First-principles data

Formula; System; Functional; Remark; Result
O vacancy decorated with NH near the interface of amorphous Al2O3 on amorphous InGaZnO4; 0.4 Å into the amorphous Al2O3 from interface 2; HSE06; "one site in one model; the passivant doesn't stay bonded at the defect"; "total spin moment in charge state +5 1 μB; peak single-atom spin from Hirshfeld population analysis, on N, in the +5 charge state 0.52 μB"
an O vacancy near the interface of amorphous La2O3 on amorphous SiO2; 4.9 Å into the amorphous La2O3 from interface 1, at a site bonded to 4 La; HSE06; one site in one model; "total spin moment in charge state 0 0.00 μB; shortest distance between La atoms on opposite sides of the vacancy, charge state 0 4.69 Å; peak single-atom spin from Hirshfeld population analysis, on La, in the 0 charge state 0.20 μB"
interstitial H atom near the interface of a HfSiO4 layer on Si(001); 0.1 Å into the amorphous HfSiO4 from interface 2, the lower (001) face of Si against HfSiO4, bonded to 2 Si at charge +1, bonded to 1 Si at charge -1; HSE06; one site in one model; "total spin moment in charge state -1 0.00 μB; nearest-neighbor distance of the H atom, to Si, charge state -1 1.491 Å; IAO charge on the hydrogen atom (q = -1) -0.14 e"
Ga_Si near the SiO2/Al0.25Ga0.75N heterointerface on the polar faces; 5.8 Å into the amorphous SiO2 from interface 2, the N face, (000-1), of Al0.25Ga0.75N against SiO2, at a site bonded to 4 O; HSE06; one site in one model; "total spin moment in charge state +2 1 μB; nearest-neighbor distance of the Ga atom, to O, charge state +2 1.744 Å; IAO charge on the gallium atom (q = +2) 1.27 e; peak single-atom spin from Hirshfeld population analysis, on O, in the +2 charge state 0.51 μB"
vacancy on the C site near the interface of SiO2 on the polar faces of 4H-polytype SiC, model 3; 6.4 Å into the 4H-SiC from interface 1, the Si face, (0001), of 4H-SiC against SiO2, at a site bonded to 4 Si; HSE06; one site in one model; "total spin moment in charge state 0 0.00 μB; shortest distance between Si atoms on opposite sides of the vacancy, charge state 0 2.67 Å"
free-standing monolayer 1H-MoTe2 with one Te vacancy in the upper face; in a periodic sheet of 62 atoms; r²SCAN+rVV10; -; "net spin magnetisation 0.00 μB; radius of the widest straight channel through the sheet (to the nuclei) 1.94 Å; largest displacement of an atom as the defect relaxes 0.21 Å"
F on N's site with added H near the interface of Al2O3 on GaN(0001); 0.4 Å into the GaN from interface 1, the Ga face, (0001), of GaN against Al2O3; HSE06; one site in one model; total spin moment in charge state -1 0.00 μB
N on Si's site with added H near the interface of pseudomorphic Si0.75Ge0.25 on Si(001); 7.2 Å into the Si from interface 1; HSE06; one site in one model; total spin moment in charge state 0 0.00 μB
an O vacancy with added 2 H near the interface of SiO2 on GaN(1-100); 0.7 Å into the amorphous SiO2 from interface 1; HSE06; one site in one model; total spin moment in charge state 0 0.00 μB
an As vacancy near the interface of pseudomorphic Al0.25Ga0.75As on GaAs(001); 2.1 Å into the Al0.25Ga0.75As from interface 1, at a site bonded to 1 Al + 3 Ga; HSE06; one site in one model; "total spin moment in charge state -1 0.00 μB; minimum Al-Ga distance across the vacancy (q = -1) 2.74 Å"
interstitial O atom near the interface of a SiO2 layer on Si(110); 9.3 Å into the Si from interface 1, bonded to 2 Si at charge 0; HSE06; one site in one model; "total spin moment in charge state 0 0.00 μB; nearest-neighbor distance of the O atom, to Si, charge state 0 1.614 Å; IAO charge on the oxygen atom (q = 0) -0.92 e"
an O vacancy near the interface of amorphous Al2O3 on monolayer WSe2; 4.3 Å into the amorphous Al2O3 from interface 2, at a site bonded to 3 Al; HSE06+D3(BJ); one site in one model; "total spin moment in charge state 0 0.00 μB; shortest distance between Al atoms on opposite sides of the vacancy, charge state 0 2.62 Å"